Calculated properties

PET-OMAD-S (machine-learned potential) predicts that 2H delafossite copper indium oxide has a G_VRH of 31.57 GPa, an E_Hill of 87.73 GPa, a C11 of 176.2 GPa, a C12 of 80.09 GPa, a C13 of 101.7 GPa and a C33 of 331.7 GPa.
GGA-PBEsol gives HgBaO2 in #166 (-1.5% isotropic strain within the (0001) plane) a G_VRH of 11.20 GPa, an E_Hill of 31.51 GPa, a C11 of 65.74 GPa, a C12 of 34.74 GPa and a C13 of 49.86 GPa.